With G0W0@ωB97X-D3(BJ)//ωB97X-D3(BJ), we obtain for gaseous BBr2 (name: boron dibromide) (remark: not checked against measurements) an IE of occupied level 1, numbered from the top with degenerate levels merged of 8.7 eV, an IE of occupied level 2, numbered from the top with degenerate levels merged of 11.2 eV, an IE of occupied level 3, numbered from the top with degenerate levels merged of 11.4 eV, an IE of occupied level 4, numbered from the top with degenerate levels merged of 12.3 eV, an IE of occupied level 5, numbered from the top with degenerate levels merged of 12.6 eV and an IE of occupied level 6, numbered from the top with degenerate levels merged of 12.9 eV.
With G0W0@ωB97X-D3(BJ)//ωB97X-D3(BJ), we obtain for gaseous BH(OH2) (name: aquahydridoboron) (remark: a structure keeps a stray imaginary mode) an IE of occupied level 1, numbered from the top with degenerate levels merged of 7.1 eV, an IE of occupied level 2, numbered from the top with degenerate levels merged of 13.8 eV, an IE of occupied level 3, numbered from the top with degenerate levels merged of 15.6 eV and an IE of occupied level 4, numbered from the top with degenerate levels merged of 20.0 eV.
Calculations on gaseous TeF6 (name: tellurium hexafluoride) with G0W0@ωB97X-D3(BJ)//ωB97X-D3(BJ) yield an IE of occupied level 1, numbered from the top with degenerate levels merged of 16.2 eV.
Calculations on gaseous Ru(CO)4(SMe2) (name: tetracarbonyl(dimethyl sulfide)ruthenium) with G0W0@ωB97X-D3(BJ)//ωB97X-D3(BJ) (remark: not checked against measurements) yield an IE of occupied level 1, numbered from the top with degenerate levels merged of 7.7 eV, an IE of occupied level 2, numbered from the top with degenerate levels merged of 9.4 eV, an IE of occupied level 3, numbered from the top with degenerate levels merged of 9.5 eV, an IE of occupied level 4, numbered from the top with degenerate levels merged of 10.6 eV, an IE of occupied level 5, numbered from the top with degenerate levels merged of 12.7 eV and an IE of occupied level 6, numbered from the top with degenerate levels merged of 13.8 eV.
Calculations on gaseous TaO2I (name: iododioxotantalum) with G0W0@ωB97X-D3(BJ)//ωB97X-D3(BJ) (remark: not checked against measurements) yield an IE of occupied level 1, numbered from the top with degenerate levels merged of 10.3 eV, an IE of occupied level 2, numbered from the top with degenerate levels merged of 10.5 eV, an IE of occupied level 3, numbered from the top with degenerate levels merged of 10.9 eV, an IE of occupied level 4, numbered from the top with degenerate levels merged of 11.6 eV, an IE of occupied level 5, numbered from the top with degenerate levels merged of 12.2 eV and an IE of occupied level 6, numbered from the top with degenerate levels merged of 12.6 eV.
With G0W0@ωB97X-D3(BJ)//ωB97X-D3(BJ), we obtain for gaseous SnH(OH)2 (name: hydridodihydroxotin) (remark: not checked against measurements) an IE of occupied level 1, numbered from the top with degenerate levels merged of 8.9 eV, an IE of occupied level 2, numbered from the top with degenerate levels merged of 11.3 eV, an IE of occupied level 3, numbered from the top with degenerate levels merged of 11.5 eV, an IE of occupied level 4, numbered from the top with degenerate levels merged of 11.7 eV, an IE of occupied level 5, numbered from the top with degenerate levels merged of 11.9 eV and an IE of occupied level 6, numbered from the top with degenerate levels merged of 12.4 eV.
With G0W0@ωB97X-D3(BJ)//ωB97X-D3(BJ), we obtain for gaseous WH2Cl3 (name: trichlorodihydridotungsten) (remark: not checked against measurements; a structure keeps a stray imaginary mode) an IE of occupied level 1, numbered from the top with degenerate levels merged of 8.4 eV, an IE of occupied level 2, numbered from the top with degenerate levels merged of 10.3 eV, an IE of occupied level 3, numbered from the top with degenerate levels merged of 12.1 eV, an IE of occupied level 4, numbered from the top with degenerate levels merged of 12.7 eV, an IE of occupied level 5, numbered from the top with degenerate levels merged of 12.9 eV and an IE of occupied level 6, numbered from the top with degenerate levels merged of 13.2 eV.
Calculations on gaseous CoCl2 (name: cobalt dichloride) with G0W0@ωB97X-D3(BJ)//ωB97X-D3(BJ) (remark: not checked against measurements) yield an IE of occupied level 1, numbered from the top with degenerate levels merged of 11.2 eV, an IE of occupied level 2, numbered from the top with degenerate levels merged of 11.8 eV, an IE of occupied level 3, numbered from the top with degenerate levels merged of 12.0 eV, an IE of occupied level 4, numbered from the top with degenerate levels merged of 12.3 eV, an IE of occupied level 5, numbered from the top with degenerate levels merged of 12.4 eV and an IE of occupied level 6, numbered from the top with degenerate levels merged of 12.5 eV.
Calculations on gaseous GeCl3(NSi2H6) (name: trichloro(disilylamino)germane) with G0W0@ωB97X-D3(BJ)//ωB97X-D3(BJ) yield an IE of occupied level 1, numbered from the top with degenerate levels merged of 10.6 eV, an IE of occupied level 2, numbered from the top with degenerate levels merged of 12.1 eV, an IE of occupied level 3, numbered from the top with degenerate levels merged of 12.1 eV, an IE of occupied level 4, numbered from the top with degenerate levels merged of 12.3 eV, an IE of occupied level 5, numbered from the top with degenerate levels merged of 12.6 eV and an IE of occupied level 6, numbered from the top with degenerate levels merged of 12.7 eV.
With G0W0@ωB97X-D3(BJ)//ωB97X-D3(BJ), we obtain for gaseous MoCl(PMe3) (name: chloro(trimethylphosphine)molybdenum) (remark: not checked against measurements) an IE of occupied level 1, numbered from the top with degenerate levels merged of 7.4 eV, an IE of occupied level 2, numbered from the top with degenerate levels merged of 7.4 eV, an IE of occupied level 3, numbered from the top with degenerate levels merged of 8.0 eV, an IE of occupied level 4, numbered from the top with degenerate levels merged of 9.8 eV, an IE of occupied level 5, numbered from the top with degenerate levels merged of 9.9 eV and an IE of occupied level 6, numbered from the top with degenerate levels merged of 10.1 eV.
With G0W0@ωB97X-D3(BJ)//ωB97X-D3(BJ), we obtain for gaseous RhOCl (name: chlorooxorhodium) (remark: not checked against measurements) an IE of occupied level 1, numbered from the top with degenerate levels merged of 10.2 eV, an IE of occupied level 2, numbered from the top with degenerate levels merged of 10.3 eV, an IE of occupied level 3, numbered from the top with degenerate levels merged of 11.0 eV, an IE of occupied level 4, numbered from the top with degenerate levels merged of 11.2 eV, an IE of occupied level 5, numbered from the top with degenerate levels merged of 11.7 eV and an IE of occupied level 6, numbered from the top with degenerate levels merged of 12.0 eV.
With G0W0@ωB97X-D3(BJ)//ωB97X-D3(BJ), we obtain for gaseous W(CF3)F5 (name: pentafluoro(trifluoromethyl)tungsten) (remark: not checked against measurements) an IE of occupied level 1, numbered from the top with degenerate levels merged of 12.4 eV, an IE of occupied level 2, numbered from the top with degenerate levels merged of 15.5 eV, an IE of occupied level 3, numbered from the top with degenerate levels merged of 15.8 eV, an IE of occupied level 4, numbered from the top with degenerate levels merged of 16.2 eV, an IE of occupied level 5, numbered from the top with degenerate levels merged of 16.5 eV and an IE of occupied level 6, numbered from the top with degenerate levels merged of 17.1 eV.